First-principles data

Calculations on Sr4SBr6 (P42/nmc) with r2SCAN+rVV10 shifted to the HSE06 gap yield a direct absorption onset at α = 1 μm⁻¹ of 5.03 eV, a theoretical absorption edge offset above Eg of 0.09 eV, a direct absorption onset at α = 10 μm⁻¹ of 5.74 eV, a linear absorption coefficient (direct transitions, 589 nm) of 0.00 per μm and a maximum theoretical PV efficiency for a 0.5-micrometer-thick absorber (direct absorption only) of 0.0 %.